compound  space group  system  method  remark  result
MgIrCuAl  F-43m  -  MS2  -  DOS near EF (about ±0.2 eV) 0.344 states/eV per atom; average Fermi velocity 8.269 10⁵ m/s
L12 Pt3In  Pm-3m  +3.6% uniaxial strain along [001]  r2SCAN+SOC  -  DOS near EF (about ±0.2 eV) 0.703 states/eV per atom; average Fermi velocity 3.497 10⁵ m/s; σ (uniaxial, tension positive) 5.466 GPa
Y2ZrO3  I4/mmm  -  TPSS  doubtful  DOS near EF (about ±0.2 eV) 0.325 states/eV per atom
MgHf3N4  Pm-3m  -  LDA  -  DOS near EF (about ±0.2 eV) 0.154 states/eV per atom
CuNi2Co3  P4/mmm  on the lattice of PtNi2Co3  PBEsol  -  DOS near EF (about ±0.2 eV) 1.304 states/eV per atom; spin polarization ratio near the Fermi energy -76.31 %; highest spin magnetic moment among all atomic sites 1.772 Bohr magnetons
TaAu2  I4/mmm  at the lattice parameters of HfAu2  optB88-vdW  -  DOS near EF (about ±0.2 eV) 0.908 states/eV per atom; average Fermi velocity 3.387 10⁵ m/s
BP  P63/mmc  -  LDA  -  DOS near EF (about ±0.2 eV) 0.249 states/eV per atom; average Fermi velocity 10.45 10⁵ m/s; energy difference ΔE with respect to the zincblende phase 1157 meV atom⁻¹
CaLuS2  P4/mmm  -  LDA+SOC  -  DOS near EF (about ±0.2 eV) 0.266 states/eV per atom; average Fermi velocity 8.324 10⁵ m/s
SrSn4  I4/mmm  -  r2SCAN+rVV10  -  DOS near EF (about ±0.2 eV) 0.418 states/eV per atom
YAsTe  P4/nmm  -  PBEsol  -  DOS near EF (about ±0.2 eV) 0.351 states/eV per atom
Rh2CuAl  P4/mmm  -  PBEsol+SOC  -  DOS near EF (about ±0.2 eV) 0.996 states/eV per atom
RuIrCu  P4/nmm  -  HISS+SOC  -  DOS near EF (about ±0.2 eV) 0.493 states/eV per atom
NbS  P-6m2  -  LDA  -  DOS near EF (about ±0.2 eV) 0.578 states/eV per atom; average Fermi velocity 5.954 10⁵ m/s
Mn4S3Te  Cm  -  PBEsol+SOC  not the ground state  DOS near EF (about ±0.2 eV) 0.497 states/eV per atom; highest spin magnetic moment among all atomic sites 4.373 Bohr magnetons; largest orbital moment magnitude on any atom 0.015 Bohr magnetons
MoSi2-type AlAu2  I4/mmm  -  LDA  -  DOS near EF (about ±0.2 eV) 0.238 states/eV per atom; average Fermi velocity 11.56 10⁵ m/s
Al3BN2As2  Cm  -  SG4  -  DOS near EF (about ±0.2 eV) 0.069 states/eV per atom
NbIr2Ga  I4/mmm  -  WC  -  DOS near EF (about ±0.2 eV) 0.364 states/eV per atom; average Fermi velocity 3.849 10⁵ m/s
InAlGe2  P4/mmm  -  r2SCAN  doubtful  DOS near EF (about ±0.2 eV) 0.364 states/eV per atom; average Fermi velocity 11.17 10⁵ m/s
WVS3Te  P3m1  -  r2SCAN  -  DOS near EF (about ±0.2 eV) 0.258 states/eV per atom; spin polarization ratio near the Fermi energy -18.40 %; highest spin magnetic moment among all atomic sites 1.089 Bohr magnetons
CaYGaSi  Amm2  -  vdW-DF  -  DOS near EF (about ±0.2 eV) 0.676 states/eV per atom
hexagonal ZrO  P-62m  -  BEEF-vdW  -  DOS near EF (about ±0.2 eV) 0.041 states/eV per atom
MgAgAs  P4/nmm  -  r2SCAN  -  DOS near EF (about ±0.2 eV) 0.037 states/eV per atom
KNaGa2Si2  P4mm  at the lattice parameters of KNaAl2Si2  LAK  doubtful  DOS near EF (about ±0.2 eV) 0.128 states/eV per atom
HfMoS3Te  P3m1  under 1 GPa pressure  MS-PBEl  -  DOS near EF (about ±0.2 eV) 0.606 states/eV per atom